MgCdGe2As4 (space group I-4, no. 82), at 2 GPa / HSE06 / calculated Eg^dir: 1.227 eV
Al2NP (space group Pmc21), -3% uniaxial strain along [010] / HSE06 / calculated Eg^dir: 1.783 eV
SnGe3Si6 (space group I-4m2) / GGA-PBEsol / calculated Eg^dir: 0.193 eV
Ca3PCl3 (space group Pm-3m) / LDA / calculated Eg^dir: 1.422 eV
β-silicon nitride, at 9 GPa / HSE06 / calculated Eg^dir: 6.174 eV; vs measured: Si3N4 (γ, spinel, Fd-3m) at ambient pressure: band gap 5.05 eV (direct)
K2TeBr4I2 (space group C2/m) / GGA-PBEsol / calculated Eg^dir: 2.089 eV
ZrSi3CGe3 (space group R3m, no. 160) / HSE06 (remark: doubtful) / calculated Eg^dir: 1.701 eV
AsSBr (space group P21/m) / r2SCAN+D4 / calculated Eg^dir: 1.504 eV
Ba2AlVO6 (space group Fm-3m, no. 225) / HSE06 / calculated Eg^dir: 2.749 eV
Cd3PCl3 (space group Pm, no. 6) / WC / calculated Eg^dir: 1.384 eV
Cd2MgS2Te (space group Imm2) / HSE06 / calculated Eg^dir: 1.966 eV
GaBNP (space group P3m1, no. 156), at 2 GPa / r2SCAN-L / calculated Eg^dir: 0.696 eV
SiSe2 (space group Ibam), at 4 GPa / revPBE0 / calculated Eg^dir: 3.469 eV
zirconium germanate (space group Pmn2_1, no. 31), on the lattice of TiGeO4 / r2SCAN+D3(BJ) / calculated Eg^dir: 3.362 eV
B2AsSb (space group R3m), +3% uniaxial strain along [1-100] / HSE12s / calculated Eg^dir: 1.639 eV
B6PAs3Sb2 (space group P3m1, no. 156) / HISS / calculated Eg^dir: 2.240 eV
YScInN3 (space group P3m1) / DD-RSH-CAM / calculated Eg^dir: 3.240 eV
thallium hexafluoroantimonate (space group R-3m, no. 166) / QSGW / calculated Eg^dir: 9.235 eV
GeSi2 (space group I-4m2, no. 119), -2.4% uniaxial strain along [001] / HSE06 / calculated Eg^dir: 0.825 eV
zinc-blende BeSe (space group F-43m), +2.4% biaxial strain in the (111) plane, other dimensions held / CAM-B3LYP / calculated Eg^dir: 7.968 eV / strain energy Es: 10.17 meV/atom / mean in-plane normal stress in the tension-positive convention: 4.351 GPa; vs measured: unstrained BeSe (zincblende, F-43m): smallest direct gap 5.5 eV (direct gap at zone centre)
tungsten trioxide (space group P-42_1m, no. 113), -1.5% biaxial strain in the (001) plane / LDA (remark: doubtful: the cell's symmetry or starting geometry may have kept it from a lower structure) / calculated Eg^dir: 0.540 eV; vs measured: unstrained WO3 (P21/c): smallest direct gap 3.5 eV (direct optical gap, photoelectrochemical)
Ca3SeC3 (space group Cmmm), +1% uniaxial strain along [010] / HSE06 / calculated Eg^dir: 1.077 eV / strain energy Es: 1.073 meV/atom / uniaxial stress (tension positive): 1.620 GPa
thallium hexachloroplatinate (space group Fm-3m, no. 225) / HSE06 / calculated Eg^dir: 2.752 eV
Cs2Na2Mg4SbAs3 (space group I4mm), -2.4% biaxial strain in the (001) plane / LAK / calculated Eg^dir: 1.374 eV